Computed values

When Ga<sub>2</sub>AlN<sub>2</sub>P in P3m1, no. 156 (under an applied pressure of 5 GPa) is calculated with r²SCAN+rVV10, the mean density of states in a window of roughly ±0.2 eV centred on E<sub>F</sub> is 0.071 states/eV per atom.